{"formula": "alpha-germanium monoselenide", "case": "Sc at the Ge position (Sc_Ge)", "xc": "HSE06 hybrid DFT", "remark": "less sure for a partly filled d or f shell; a charge may not be stable; this method missed its lab check", "transition level above valence band (+1/0) [eV]": 1.23, "transition level below conduction band (+1/0) [eV]": 0.13, "transition level above valence band (0/-1) [eV]": 1.30, "transition level below conduction band (0/-1) [eV]": 0.06}
{"formula": "ordered Ga0.75Al0.25P", "sg": "P-43m, no. 215", "case": "Fe at the Ga position (Fe_Ga), ordered alloy", "xc": "HSE06 hybrid DFT", "remark": "less sure for a partly filled d or f shell; this method missed its lab check", "transition level above valence band (0/-1) [eV]": 0.77, "transition level below conduction band (0/-1) [eV]": 1.52}
{"formula": "PZT 50/50 (Pb2ZrTiO6)", "sg": "R3m, no. 160", "case": "Ag at the Zr position (Ag_Zr)", "xc": "HSE06 hybrid DFT", "remark": "less sure for a partly filled d or f shell; the host's gap is unsure", "transition level above valence band (+3/-1) [eV]": 0.67, "transition level below conduction band (+3/-1) [eV]": 3.24, "transition level above valence band (-1/-2) [eV]": 0.71, "transition level below conduction band (-1/-2) [eV]": 3.21, "transition level above valence band (-2/-3) [eV]": 1.01, "transition level below conduction band (-2/-3) [eV]": 2.91}
{"formula": "Co_Zr point defect in suspended monolayer 1T-ZrSe2", "xc": "r2SCAN+rVV10 + spin-orbit coupling", "remark": "such values missed their lab check", "transition level above valence band (-1/-2) [eV]": 0.75, "transition level below conduction band (-1/-2) [eV]": -0.06, "transition level relative to the vacuum level (-1/-2) [eV]": -5.08}
{"formula": "ferroelectric orthorhombic hafnia", "case": "Sc–Mg complex (Sc_Hf–Mg_Hf), lowest formation energy configuration for each q", "xc": "r2SCAN meta-GGA", "remark": "the pair may not be bound; its two charges lie on unlike sites or axes; not checked against measurements", "transition level above valence band (-1/-3) [eV]": 0.82, "pressure coefficient of the transition level's height above the valence band (-1/-3) [meV/GPa]": 6, "pressure coefficient of the transition level's depth below the conduction band (-1/-3) [meV/GPa]": 5}
{"formula": "interstitial Ga atom in amorphous hydrogenated silicon carbonitride, a-SiCN:H, containing 21 at.% H", "case": "average of the lowest-energy sites of the cells", "xc": "r2SCAN+rVV10 on r2SCAN geometries", "remark": "not checked against measurements; the glass is a bond-switching model; the guest binds to a flaw of the glass in some cells", "transition level above valence band (+1/0) [eV]": 2.35}
{"formula": "aluminum antimonide (AlSb)", "case": "Au interstitial (Au_i)", "xc": "HSE06 hybrid DFT", "remark": "a lower state may be missing; spin-orbit coupling matters here, and is left out; less sure for a partly filled d or f shell; this method missed its lab check", "transition level above valence band (+1/-1) [eV]": 1.00, "transition level below conduction band (+1/-1) [eV]": 0.75}
{"formula": "one Al adatom on the S-terminated face of free-standing Janus MoSSe monolayer (2H phase)", "xc": "dielectric-dependent range-separated hybrid r2SCAN", "remark": "depends on the cell's size; such values missed their lab check", "transition level above valence band (+1/0) [eV]": 1.87, "transition level below conduction band (+1/0) [eV]": 0.73, "transition level relative to the vacuum level (+1/0) [eV]": -4.47}
{"formula": "4H-silicon carbide", "case": "vacancy–S complex (Va_C–S_C), lowest formation energy configuration for each q", "xc": "DD-r2SCAN", "remark": "its two charges lie on unlike sites or axes; not checked against measurements", "transition level above valence band (+1/0) [eV]": 1.86, "pressure coefficient of the transition level's height above the valence band (+1/0) [meV/GPa]": 5, "pressure coefficient of the transition level's depth below the conduction band (+1/0) [meV/GPa]": -2}
{"formula": "zinc-blende AlAs", "sg": "F-43m", "case": "Si on Al's site next to a vacancy of Al, in its lowest form at each charge", "xc": "DD-r2SCAN", "remark": "not checked against measurements", "transition level above valence band (-1/-2) [eV]": 1.24, "pressure coefficient of the transition level's height above the valence band (-1/-2) [meV/GPa]": -4, "pressure coefficient of the transition level's depth below the conduction band (-1/-2) [meV/GPa]": -14}
{"formula": "arsenic selenide (As2Se3)", "sg": "C2/m, no. 12", "case": "Pd interstitial (Pd_i)", "xc": "DD-RSH-CAM", "remark": "a lower state may be missing; less sure for a partly filled d or f shell; a charge may not be stable; this method missed its lab check", "transition level above valence band (+2/+1) [eV]": 0.17, "transition level below conduction band (+2/+1) [eV]": 0.77, "transition level above valence band (+1/0) [eV]": 0.26, "transition level below conduction band (+1/0) [eV]": 0.68}
{"formula": "rhombohedral bismuth(III) selenide", "sg": "R-3m, no. 166", "case": "vanadium at the Bi position", "xc": "r2SCAN+rVV10 with HSE06 band edges", "remark": "spin-orbit coupling matters here, and is left out; less sure for a partly filled d or f shell; a charge may not be stable; this method missed its lab check", "transition level above valence band (+1/0) [eV]": 0.10, "transition level below conduction band (+1/0) [eV]": 0.71}